DFT results

crystal, case, method, remark, average ICOHP between an added H atom in an fcc hollow and its 3 bonded Ag neighbors [eV], average H-Ag bond order (ICOBI) for added H at an fcc hollow site bonded to 3 Ag
Ag(111) + 6.9 H/nm² (adsorbed on the bare surface), simulation cell with a 0.86 nm² cross-section parallel to the surface, r2SCAN+rVV10, from a provisional projection, -1.23, 0.18